At the rev-vdW-DF2 on r2SCAN+rVV10 geometries level, the reaction Si-Si + HF → Si-F + H-Si of one molecule with one Si-Si bond in amorphous SiOₓ with x = 1.75 (modelled as Si40O70) (at one 2.29 Å bond picked for a low transition state, with the attacked Si bonded to 3 O and 1 Si, and the leaving Si to 3 O and 1 Si at angles of 100°, 109° and 120° to the bond) (remark: the same calculation in r2SCAN+rVV10 missed its lab check on reaction energies; the glass is a bond-switching model) shows a reaction energy (from the free gas and the empty glass, negative if favourable) of -0.87 eV.
At the PBEsol on r2SCAN geometries level, P on Ru's site at the top of the slip by 1/3[1-100] on (0001) in Ru (P63/mmc) (remark: not checked against measurements) shows a segregation energy (on the site nearest the fault plane, negative if bound) of -0.654 eV.
According to r2SCAN-D4//ωB97X-D3(BJ), the gas-phase dissociation ZrCl4(PH3) → ZrCl4 + PH3 (remark: not checked against measurements) has a bond dissociation energy at 0 K of 0.38 eV.
According to r2SCAN + SOC + Boltzmann transport with a constant mean free path, LaOs2Si2 (I4/mmm) (r2SCAN structure) (remark: the same calculation in r2SCAN missed its lab check; so anisotropic that a polycrystal's value can lie far from the mean) has an apparent carrier density from the size of the mean Hall coefficient at 295 K of 2.08 ×10²² cm⁻³ and a Hall mobility at 295 K per nm of mean free path of 1.84 cm²/(V s).
According to CCSD(T)//PBE0-D3(BJ), the gas-phase reaction cyclo[C(CH(CH3)2)CH2CH2C(CH3)CHCH] → cyclo[C(C(CH3)2)CH2CHC(CH3)CHCH] + H2 (remark: the same calculation in ωB97M-V missed its lab check on main-group barriers) has an activation enthalpy at 298 K (one step) of 456.8 kJ/mol.
According to HSE06, interstitial Al in diamond-cubic Ge (Fd-3m) (with the pure elements as reservoirs) (remark: an unsure finite-size correction; a lower state may be missing; not checked against measurements) has a formation energy with Fermi level in mid gap of 3.01 eV, a most stable charge with Fermi level in mid gap of 1 e and a formation energy with Fermi level at valence band top (charge +1) of 2.63 eV.
At the ωB97M-V//r2SCAN+rVV10 level, the reaction Hf* + Cl* + C2H6(g) → Hf(C2H5)* + HCl(g) at a top Hf atom (originally bonded to 4 O and 3 Cl) on chlorinated monoclinic HfO2(-111), with 9.2 Cl per nm² (1.31 nm² cell) (remark: not checked against measurements; includes the strain of a crowded layer; may include a rearrangement of the surface) shows a reaction energy of the ligand's uptake of 1.96 eV.
At the r²SCAN level, F interstitial in 3:1:2 (In:Ga:Zn) amorphous In-Ga-Zn oxide (charge state -1, F⁻ ion bound to Zn (1.96 Å), In (2.20 Å) and In (2.54 Å)) (remark: a learned potential made the glass) shows a highest harmonic wavenumber of the defect's atoms, with the host held of 401 cm-1 and a Bader charge of that F of -0.81 e.
At the rev-vdW-DF2 level, loss of one I atom from adsorbed SiBr3I to the surface, forming SiBr3* and I*, on Si-terminated TaSi2(10-12) (remark: this method missed its lab check) shows an activation barrier from the adsorbed reactant of 0.17 eV and an energy of the transition state relative to the gas-phase reactant of -0.41 eV.
According to transition-state theory on optB88-vdW//r2SCAN+rVV10 (no better than guessing on published processes), the initial uptake of HfI4 after the inhibitor 3-hexyne (100 Pa; a layer with a one-molecule gap in each cell wherever it stays) on pristine Ru(0001) compared to a-HfO2 with a surface OH density of 6.7 per nm² (10 Pa precursor partial pressure) (remark: r2SCAN+rVV10 missed its lab check on sticking probabilities; first steps on ideal surfaces, not a film's selectivity; one patch of a glass that a learned potential made; this approach missed its lab check on selectivity; uptake on HfO2 may be too high; uptake on Ru(0001) is rough) has a log10 of the uptake rate on Ru(0001) over that on HfO2 (150 °C) of -3.9, a log10 of the uptake rate on Ru(0001) over that on HfO2 (250 °C) of -4.0 and a log10 of the uptake rate on Ru(0001) over that on HfO2 (350 °C) of -4.1.
According to r2SCAN ΔSCF, a random atom in a-Ga-Zn-O (cation ratio Ga:Zn = 2:1) (no defects introduced) (remark: not checked against measurements; a learned potential made the glass) has a core-level O 1s binding-energy shift (relative to its element's mean in the defect-free film, highest of 16 sites) of 0.54 eV, a scatter (1σ) of the core-level O 1s binding-energy shift (over 16 sites) of 0.40 eV, a core-level O 1s binding-energy shift (relative to its element's mean in the defect-free film, mean over the 8 sites where it's bonded to 2 Ga and 1 Zn) of -0.14 eV, a core-level O 1s binding-energy shift (relative to its element's mean in the defect-free film, mean over the 3 sites where it's bonded to 1 Ga and 2 Zn) of -0.46 eV, a core-level Zn 2p binding-energy shift (relative to its element's mean in the defect-free film, mean over 4 sites) of -0.05 eV and a core-level Zn 2p binding-energy shift (relative to its element's mean in the defect-free film, lowest of 4 sites) of -0.14 eV.
At the r²SCAN level, substitutional N at the O site in low-density amorphous InGaZnO4 (ρ = 5.53 g/cm³) (E_F at CBM, vs. ½N2 and ½O2, original O-site coordination: 1 Ga (1.88 Å) + 3 Zn (1.96, 2.03, 2.12 Å)) (remark: a learned potential made the glass; not checked against measurements, and a related check on crystals missed; one site in one model; includes a lasting rearrangement of the glass) shows a formation energy (charge +1) of 4.75 eV.
At the r2SCAN+rVV10 level, Li-Ti co-doped wurtzite GaN with 2.08% Li and 4.17% Ti on the cation sites (unstressed single-domain crystal, disorder represented by a single Ga45Ti2LiN48 quasirandom cell) (remark: not checked against measurements) shows an elastic constant C11 of 347 GPa, an elastic constant C12 of 135 GPa, an elastic constant C13 of 101 GPa, an elastic constant C33 of 375 GPa and an elastic constant C44 of 92 GPa.
According to TASK on r2SCAN geometries, the F-43m GaAs host with magnesium incorporated at 3.12% of the gallium lattice positions (6.9×10²⁰ cm⁻³) (periodic dopants in the neutral charge state, lattice vectors of the r2SCAN-relaxed undoped host, spin-orbit effects omitted) (remark: not checked against measurements) has a shift of the valence band edge on doping (aligned at the host's cores) of 0.056 eV, a spectral weight kept by the valence band edge of 98 %, a share of the valence band edge on Mg of 0.4 %, a shift of the conduction band edge on doping (aligned at the host's cores) of 0.065 eV, a spectral weight kept by the conduction band edge of 91 % and a share of the conduction band edge on Mg of 0.0 %.
According to r2SCAN on r2SCAN+rVV10 geometries, a surface Mo atom (bonded to H and 10 Mo, and to 2 C and Ru of the adsorbate; 0.1 Å above the adsorbate-free surface's top heavy atom) beside intact adsorbed (benzene)(1,3-cyclohexadiene)ruthenium on pristine Mo(110) (coverage = 0.89/nm2) (remark: partly dissociated, with a bond stretched by over 18%) has a Bader charge of Mo (ground state) of 0.32 e and a Bader charge of Mo (with the core hole, counting its charge) of -0.13 e.
According to r2SCAN + Boltzmann transport with a constant mean free path, Zn17Lu2 (R-3m) (r2SCAN lattice parameters and atomic positions) (remark: not checked against measurements) has a transverse orbital magnetoresistance Δρ/ρ (averaged over three axes, with field times mean free path at 100 T nm) of 4.7 %, a transverse orbital magnetoresistance Δρ/ρ (averaged over three axes, with field times mean free path at 1000 T nm) of 96 %, a longitudinal orbital magnetoresistance Δρ/ρ (averaged over three axes, with field times mean free path at 100 T nm) of 2.5 % and a longitudinal orbital magnetoresistance Δρ/ρ (averaged over three axes, with field times mean free path at 1000 T nm) of 34 %.